{"formula": "amorphous InGaZnO₄ generated with a cooling rate of 3 K/ps", "case": "O atom (bonded to 1 In, 1 Ga and 1 Zn; 2.83 Å from the defect) at an O vacancy (charge +2; the missing O was bonded to 3 In; nearest metals In at 2.2 Å, In at 2.3 Å, In at 2.4 Å, Zn at 2.8 Å and Ga at 3.4 Å)", "xc": "LAK on r2SCAN geometries", "remark": "such values missed their lab check; a learned potential made the glass; includes a lasting rearrangement of the glass", "quadrupole coupling C_Q of ¹⁷O [MHz]": 5.67}